Computed values

At the r²SCAN level, Co0.79B0.21 amorphous alloy (remark: a learned potential made the glass) shows an elastic modulus of 168.316 GPa. According to r²SCAN, the 197Au Mössbauer spectrum of La3AuGe2 (space group Pnma, orthorhombic) has a ΔEQ(Au) of 4.01 mm/s, a Vzz(Au) of 37.7 ×10²¹ V/m² and an Au quadrupolar asymmetry parameter ηQ of 0.11.